Simulation summary

HgP₂ in Cm, Te on the P site (site 2 of 2), 1 of 24 replaced by r²SCAN -> theoretical widest gap in the density of states around E_F 0.276 eV, theoretical energy separation between the highest filled and lowest empty states 0.000 eV
RuPt in P6̄m2 by r²SCAN -> unit-cell edge length a 2.754 angstrom, unit-cell parameter c 4.406 angstrom, density 16.99 g/cm³, mean NN distance 2.717 angstrom, smallest interatomic separation 2.717 angstrom
Ca₃SiO in Imma, Zr on the Ca site (10-fold site), 1 of 18 replaced by HSE06 (remark: doubtful: it includes the strain energy of another functional's geometry) -> ΔE_sub 1.82 eV
ZrPt₄Pd in Cmcm by PBEsol -> formation energy from the elements -0.72 eV per atom
ScNi2Zn in P4/mmm, (110) surface, 11.0 Å film by HSE06 -> electron work function 4.14 eV
VNi₂Zn in P4/mmm, neutral C at an interstitial site, 32 atoms per supercell, pure elements as reference by r²SCAN -> formation energy 0.00 eV
Mg₂Ir₃Zn₃ in Amm2, (010) slab, film 5.9 angstroms in thickness by SCAN+rVV10 -> D(E) averaged from about 0.2 eV below to about 0.2 eV above E_F 0.810 states/eV per atom
Hf₄Ta₄Mn₃Ru₅ in P4̄3m by PBEsol -> D(E) averaged from about 0.4 eV below to about 0.4 eV above E_F 0.482 states/eV per atom, maximum phonon frequency at Γ (simulation cell) 248.1 1/cm, enthalpy of mixing ΔH_mix from the Fm3̄m end members HfTaMn₂ and HfTaRu₂ -46.66 meV atom⁻¹
CoNi₂ in C2/c, (100) slab, film 8.0 angstroms in thickness by PBEsol+DMFT -> maximum dynamically screened moment of a d shell in the paramagnetic state 1.470 μ_B, largest instantaneous d-shell magnetic moment 1.820 μ_B, ratio of the quasiparticle effective mass to the band mass 3.264
pyrochlore Gd₂Ti₂O₇ by PBEsol+SOC (remark: doubtful) -> maximum site-projected spin moment 6.730 μ_B, max. abs. orbital moment on a single atom 0.017 μ_B; vs experimental value: ordered moment = 7 μB (pyrochlore, polycrystal, for Gd, 0.8 K, on the ordered three quarters of Gd spins, intermediate phase, 160Gd-enriched, polarised neutron diffraction)
Hf₂SSe₃ in Pmn2₁, atomically thin sheet, 2-layer by mTASK (remark: doubtful) -> ionisation energy 5.97 eV
GeRhTe₃, atomically thin sheet by r2SCAN+D3(BJ)-ATM -> ionisation energy 5.12 eV
Ag2BiO4 in I41/a by HSE06 -> theoretical VBM–CBM gap 0.00 eV
SrPd₂As₂P₂ in Immm by PBEsol -> formation energy from the elements -0.53 eV per atom
HfIrCu4 in F-43m, neutral Cu vacancy, 24-atom cell, from the pure elements by PBEsol -> formation energy 1.13 eV
Cs₂Ca₂H₂Cl₃F in Fmmm by r²SCAN (remark: doubtful: the cell and its end members may not have kept one structure) -> enthalpy of mixing ΔH_mix from the P4/mmm end members CsCaHF₂ and CsCaHCl₂ 28.81 meV atom⁻¹
Ti4N in Cmmm, F substituting for N, 1 in 6 by PET-MAD-S 1.6 (machine-learned potential) -> ΔE_sub 0.13 eV
KHgSe in C2/m, (001) surface, 14.5 Å film by PBEsol -> surface formation energy 0.15 J m-2
CdHg2SeO6 in P-1, Cl substituting for O (site 1 of 6), 1 in 24 by mBEEF (remark: doubtful: it includes the strain energy of another functional's geometry) -> ΔE_sub 1.80 eV
RuPtNiAl₃ in P4mm by PET-OMat-S (machine-learned potential) -> bulk modulus B 178 GPa
FeIr₂Rh, (100)-cut slab, thickness ≈ 8 Å, indexed as {110} in the underlying tetragonal cell by PBEsol -> unit-cell edge length a 3.776 angstrom, length of lattice vector b 7.457 angstrom, mean NN distance 2.581 angstrom, height difference Δz between the highest and lowest atoms 5.525 angstrom
HfZr2Se3Te3, Br substituting for Te (site 3 of 3) in a sheet, 1 in 9 by vdW-DF3-opt2 -> electron work function 5.04 eV
Pt2Al3 in P-3m1 by HSE06 -> D(E) averaged from about 0.4 eV below to about 0.4 eV above E_F 0.163 states/eV per atom
SrB₂C₂ in I4/mcm by PBEsol -> elastic constant C33 153.2 GPa, elastic constant C44 61.36 GPa, polycrystalline Poisson's ratio ν (Hill average) 0.210, longitudinal wave speed c_L in a polycrystal 8.309 km/s, transverse wave speed c_T in a polycrystalline solid 5.034 km/s, Debye temperature from elastic constants 731.6 K
SrCaTi₂O₆ in I4̄2m by r²SCAN (remark: doubtful) -> electron effective mass m* 0.84 mₑ
WMoCuAl₅ in P4/mmm, neutral Al-on-W antisite defect, 32-atom host supercell by r²SCAN -> average outward breathing displacement of the defect's nearest neighbours 0.008 angstrom, maximum host-atom displacement 0.082 angstrom
V6RhSi in Pm-3, Ga substituting for Si, 1 in 4 by r2SCAN+SOC -> D(E) averaged from about 0.4 eV below to about 0.4 eV above E_F 1.036 states/eV per atom
Ru₈GeSi₇ in P4/mmm by HSE06 -> formation energy from the elements -0.77 eV per atom
K₃PtH₅ in P4/mbm, In on the Pt site, 1 of 4 replaced by optPBE-vdW -> total spin moment per cell 0.987 μ_B, maximum site-projected spin moment 0.023 μ_B
GaAlN₂ in R3m, S on the N site (next to 1 Al and 3 Ga), 1 of 16 replaced by LDA -> theoretical widest gap in the density of states around E_F 1.811 eV, theoretical energy separation between the highest filled and lowest empty states 0.000 eV
Hf₅ZrAlAs₂ in Amm2 by r²SCAN -> formation energy from the elements -0.71 eV per atom
CoNi₃Cu₂Al₆ in P4mm by r2SCAN+rVV10 (remark: doubtful: it includes the strain energy of another functional's geometry) -> formation energy from the elements -0.50 eV per atom